First-principles data

With r2SCAN+rVV10, we obtain for Tl3TiSb3S8 in R-3m a field gradient Vzz (Sb) of -1.96 ×10²¹ V/m², a field gradient's asymmetry (Sb) of 0.70, a quadrupole coupling size (Sb) of 25.7 MHz and a highest NQR line (Sb) of 7.16 MHz.

With r2SCAN+U, we obtain for Ba2InWO6 in I4/mmm an electron mass (in the ab plane) of 3.1 m_e and an electron mass (along c) of 1.9 m_e.

With DFT (r2SCAN), we obtain for PdGaF$_{5}$ in #71 a field gradient Vzz (Ga) of -3.51 ×10²¹ V/m², a field gradient's asymmetry (Ga) of 0.36, a quadrupole coupling size (Ga) of 14.5 MHz and a highest NQR line (Ga) of 7.40 MHz.

With DFT (r2SCAN), we obtain for YMgRhCu in #216 a states at the Fermi level of 0.64 per eV per atom.

With r2SCAN+rVV10, we obtain for KMnPaSe4 in P21/m a largest spin moment within a sphere of 3.96 μB.

With DFT (r2SCAN), we obtain for Hf$_{2}$AsPS$_{2}$ in #44 a field gradient Vzz (Hf) of -6.46 ×10²¹ V/m², a field gradient's asymmetry (Hf) of 0.76, a quadrupole coupling size (Hf) of 526 MHz, a highest NQR line (Hf) of 106 MHz, a field gradient Vzz (As) of 19.0 ×10²¹ V/m² and a field gradient's asymmetry (As) of 0.60.

With r2SCAN+rVV10 shifted to the HSE06 gap, we obtain for BaAgInP$_{2}$ in #12 a refractive index at 589 nm (along b) of 3.67, a refractive index at 589 nm (at 22° from a) of 3.75 and a refractive index at 589 nm (at 13° from c) of 3.87.

Calculations on K$_{3}$LiMg$_{2}$Cl$_{8}$ in #164 with r2SCAN+rVV10 yield an energy above hull of 78 meV/atom, a cohesive energy of 3.51 eV/atom and a density of 2.03 g/cm³.

With DFT (r2SCAN), we obtain for ZrTi2NiPd3As4 in Pm a mean Bader charge (Zr) of 1.69 e, a mean Bader charge (Ti) of 1.46 e, a mean Bader charge (Ni) of -0.09 e, a mean Bader charge (Pd) of -0.49 e and a mean Bader charge (As) of -0.76 e.

With DFT (r2SCAN), we obtain for LaNiPd$_{2}$Ga$_{4}$ in #166 a states at the Fermi level of 0.47 per eV per atom.

Calculations on Cd4ZnTe5 in R3m with r2SCAN+rVV10 yield a mean electron effective mass of 0.11 m_e.

Calculations on Y$_{2}$NiAu$_{3}$Al$_{4}$ in #115 with DFT (r2SCAN) yield an electrons per atom (filled shells, Al 3p) of 2.5 and a band centre from the Fermi level (filled shells, Al 3p) of -3.26 eV.